{"compound": "HfZr2TiS8", "space_group": "Pm", "method": "PET-MAD-S 1.6+D3(BJ) (machine-learned potential)", "average volume per atom [Å3/atom]": 22}
{"compound": "CoTa₂", "space_group": "I4/mcm, tetragonal", "system": "Fe_Co defect, site fraction 1/8", "method": "DFT-PBEsol", "D(E) averaged from about 0.4 eV below to about 0.4 eV above EF [states/eV per atom]": 0.949}
{"compound": "MgZnIn", "system": "(11-20) film, about 9 Å thick, with Tl for the outermost In", "method": "vdW-DF3-opt1", "D(E) averaged from about 0.2 eV below to about 0.2 eV above EF [states/eV per atom]": 0.400}
{"compound": "Mg5Pt6Al", "space_group": "Immm", "system": "Au substituting for Pt (13-fold site), 1 in 12", "method": "DFT (r2SCAN)", "D(E) averaged from about 0.4 eV below to about 0.4 eV above EF [states/eV per atom]": 0.210}
{"compound": "(110)-oriented Zr₄CN₃ surface", "space_group": "P4/mmm, tetragonal", "system": "film thickness 9.2 Å", "method": "r2SCAN+D3(BJ)", "surface energy [J m-2]": 1.9}
{"compound": "SnGe3", "space_group": "I-42d", "system": "In substituting for Sn, 1 in 8", "method": "r2SCAN+SOC", "D(E) averaged from about 0.4 eV below to about 0.4 eV above EF [states/eV per atom]": 0.129}
{"compound": "Rb4SSe", "space_group": "P4/mmm", "method": "hybrid DFT (HSE06)", "computed largest eigenvalue gap in the neighborhood of the Fermi level [eV]": 2.802, "computed E_LUMO − E_HOMO [eV]": 2.802}
{"compound": "HgSr₂AsSb", "space_group": "Cmc2₁, orthorhombic", "method": "DFT-PBEsol", "formation energy per atom [eV per atom]": -0.9}
{"compound": "(010)-oriented Al₂GaPdLa surface", "space_group": "Imm2, orthorhombic", "system": "film thickness 8.7 Å", "method": "DFT (r2SCAN)", "average nearest-neighbour interatomic distance [Å]": 2.665, "z_max − z_min of the slab's atomic positions [Å]": 6.775, "shortest interatomic distance [Å]": 2.434}
{"compound": "scheelite-type BaMoO4", "space_group": "I41/a", "system": "Zr substituting for Mo, 1 in 4", "method": "DFT (r2SCAN)", "total spin moment per cell [μ_B]": 2, "largest on-site spin moment [μ_B]": 0.721}
{"compound": "AlSiS₃", "space_group": "P3̄1m, trigonal", "method": "Hartree-Fock", "average volume per atom [Å3/atom]": 20}
{"compound": "Ir₄Sc₅Mg", "space_group": "P4/mmm, tetragonal", "method": "TM", "remark": "doubtful: it includes the strain energy of another functional's geometry", "formation energy per atom [eV per atom]": -0.8}